{"formula": "MnCo3Ni4Al8", "sg": "I4/mmm", "xc": "rVV10", "energy of mixing from MnNiAl2 and CoNiAl2 in the P4/mmm structure [meV/atom]": 2.759, "Poisson's ratio (Hill average)": 0.267, "longitudinal speed of sound in a polycrystal [km/s]": 6.999, "transverse speed of sound in a polycrystal [km/s]": 3.945, "elastic Debye temperature [K]": 570.4}